Computed values

Calculations on ScMgGa2 [P4/mmm] with DFT-r2SCAN yield an unscreened Drude plasma energy of 5.49 eV, an energy of the lowest-lying plasmon of 14.18 eV, a total solar absorptance of an opaque surface of 38 %, a VLT (10 nm film) of 13 %, a spectral extent of optical hyperbolicity of 0.00 eV and an average imaginary part of the interband relative permittivity (800–2500 nm) of 20.
With DFT-r2SCAN, we obtain for La2Au4SnSb [P-3m1] an unscreened Drude plasma energy of 3.60 eV, a minimum Drude plasma frequency over polarization directions of 2.95 eV, an energy of the lowest-lying plasmon of 12.38 eV, a LSPR quality factor −ε′/ε″ (λ = 633 nm) of 0.25, a total solar absorptance of an opaque surface of 43 % and a VLT (10 nm film) of 31 %.